First-principles data

Compound  Space group  Case  measured  Method  Result
rhombohedral GaP  R-3m  (0001) slab, t_film = 18.9 Å  GaP (F-43m): work function = 4.8 eV  DFT (PBE)  work function φ 4.59 eV
SnBiSbTe4  -  neutral Te-site vacancy (V_Te) (next to 3 Sb and 3 Sn) in a sheet, supercell of 28 atoms  -  PBE+D3  IP 4.23 eV
trigonal Si2CGe  P3m1  substitutional B impurity at the C site (B_C) (site 2 of 2), 25% B doping  -  rSCAN  DOS near EF (about ±0.4 eV) 0.129 states/eV per atom
rhombohedral Sb2Te3  R-3m  freestanding sheet, 3 monolayers  -  PBE+D3(BJ)  energy of cleavage 0.50 J/m²
tetragonal ordered InAs0.6Sb0.4  I-4m2  (100) slab, t_film = 8.9 Å  -  DFT-LDA  IP 4.73 eV
HfO2  -  (001) film, about 10 Å thick  -  r2SCAN meta-GGA  calculated band gap 4.12 eV
tetragonal CoNiAl2  P4/mmm  (110) slab, t_film = 6.1 Å  -  DFT (PBE)  net spin moment 0.05 Bohr magnetons per atom
InAl2P3  P3m1  -  -  GFN1-xTB (tight binding)  single-crystal elastic constant C44 27.09 GPa